Relaxed structures from a DFT study of these cases:
- bulk wurtzite Al0.67Sc0.33N; ordered alloy with zigzag chains of the rarer cation, stress-free
- bulk fcc Pt; stress-free
- a shorted capacitor of wurtzite Al0.67Sc0.33N (0001) between Pt(111) electrodes; 8 cation planes thick, ordered alloy with zigzag chains of the rarer cation, fcc Pt strained to fit the film, abrupt single-domain model

They can include metastable forms, forms that only their symmetry keeps from distorting, and reference structures, such as a clean host or a free molecule. Many lattices were held, and may come from another functional. Learned potentials proposed many of the starting structures, and made any amorphous part.

A periodic stack of film and electrode (14 Al, 3 Ga, 24 N, 20 Pt and 7 Sc atoms), relaxed in r2SCAN+rVV10 with its third lattice vector free:
68
Lattice="5.6364 0 0 -2.8182 4.9051 0 1.5351 -0.7217 31.4776" pbc="T T T"
N 2.976 1.877 1.863
N 0.158 3.224 1.864
N 5.568 0.098 1.966
Sc 2.002 0.098 2.368
Al -0.873 1.764 2.44
Al 1.946 3.337 2.44
N 4.692 1.866 4.326
N 1.874 3.23 4.326
N 2.093 0.096 4.518
Sc 5.648 0.096 4.872
Al 2.909 1.777 4.924
Al 0.09 3.32 4.923
N 2.983 1.873 6.806
N 0.165 3.22 6.805
N 5.574 0.094 7.023
Sc 2.029 0.094 7.348
Al 4.76 1.781 7.416
Al 1.941 3.313 7.416
N 4.678 1.882 9.289
N 1.86 3.211 9.289
N 2.1 0.094 9.519
Sc 5.627 0.094 9.808
Al 2.909 1.788 9.913
Al 0.092 3.304 9.913
N 2.991 1.899 11.787
N 0.174 3.196 11.788
N 5.543 0.095 11.961
Sc 2.015 0.095 12.224
Al 4.758 1.773 12.408
Al 1.941 3.323 12.41
N 2.107 0.097 14.322
N 4.695 1.872 14.302
N 1.877 3.227 14.306
Sc 5.704 0.099 14.795
Al 2.893 1.733 14.853
Al 0.073 3.365 14.852
N 2.895 1.736 16.758
N 0.074 3.365 16.759
N 5.71 0.102 16.976
Ga 2.013 0.098 17.436
Ga 1.929 3.321 17.433
Ga 4.741 1.783 17.453
Pt 2.898 0.181 19.801
Pt 5.743 0.188 19.766
Pt 4.349 2.615 19.801
Pt 1.54 2.667 19.809
Pt 0.129 1.815 22.076
Pt 2.941 1.826 22.092
Pt -1.298 4.279 22.075
Pt 1.537 4.291 22.079
Pt 1.549 1.037 24.332
Pt 4.371 1.013 24.313
Pt 0.153 3.477 24.288
Pt 2.973 3.47 24.317
Pt 5.741 0.189 26.516
Pt 3.002 0.263 26.533
Pt 4.445 2.617 26.511
Pt 1.578 2.679 26.582
Pt 1.569 -0.618 28.55
Pt 4.223 -0.641 28.938
Pt 0.251 1.703 28.857
Pt 3.076 1.965 28.869
N 0.545 1.23 30.874
N 3.364 2.435 30.881
N 3.72 -0.62 31.055
Sc 1.567 -0.62 31.218
Al 4.439 1.048 31.461
Al 1.619 2.615 31.463

A periodic stack of film and electrode (14 Al, 3 Ga, 24 N, 20 Pt and 7 Sc atoms), relaxed in r2SCAN+rVV10 with its third lattice vector free:
68
Lattice="5.6364 0 0 -2.8182 4.9051 0 -2.5229 0.0344 31.5114" pbc="T T T"
Ga 2.745 4.788 0.016
N 2.867 1.658 1.728
N 0.044 3.004 1.878
N 2.624 4.779 2.027
Sc -0.916 4.796 2.327
Al -1.014 1.552 2.409
Al 1.836 3.086 2.409
N -1.086 1.641 4.288
N 1.754 2.977 4.288
N -0.84 4.772 4.473
Sc -2.931 4.767 4.814
Al 2.783 1.541 4.915
Al -0.034 3.085 4.886
N 2.856 1.637 6.788
N 0.039 2.981 6.769
N -3.011 4.763 6.963
Sc -0.923 4.76 7.312
Al -0.999 1.54 7.389
Al 1.815 3.083 7.389
N -1.076 1.642 9.266
N 1.739 2.985 9.266
N -0.846 4.765 9.466
Sc -2.939 4.765 9.804
Al 2.782 1.545 9.88
Al -0.036 3.081 9.883
N 2.861 1.649 11.756
N 0.043 2.979 11.758
N -3.016 4.767 11.955
Sc -0.918 4.767 12.272
Al -1.003 1.546 12.378
Al 1.816 3.083 12.379
N -1.075 1.648 14.256
N 1.744 2.982 14.258
N -0.833 4.767 14.409
Sc -2.917 4.769 14.761
Al 2.781 1.533 14.865
Al -0.037 3.096 14.864
N 2.851 1.632 16.749
N 0.034 2.996 16.748
N -3.02 4.771 16.899
Al -1 1.532 17.367
Al 1.822 3.1 17.356
Sc -0.928 4.765 17.391
Pt -1.17 2.371 19.761
Pt 1.661 2.402 19.777
Pt -2.574 4.847 19.787
Pt 0.261 4.838 19.829
Pt -2.572 1.558 22.091
Pt 0.245 1.55 22.072
Pt -3.961 4.002 22.099
Pt -1.16 4.01 22.075
Pt -1.141 0.721 24.324
Pt 1.68 0.75 24.329
Pt -2.548 3.191 24.321
Pt 0.25 3.193 24.291
Pt -1.196 2.345 26.507
Pt 1.676 2.447 26.523
Pt -2.494 4.781 26.532
Pt 0.278 4.823 26.569
Pt 0.247 1.555 28.566
Pt -1.058 3.861 28.848
Pt -2.745 1.533 28.86
Pt -3.886 4.178 28.907
N 2.237 1.538 30.86
N -0.72 3.284 30.855
N -3.549 4.754 30.999
Ga 0.272 1.585 31.225
Ga -2.543 3.156 31.448
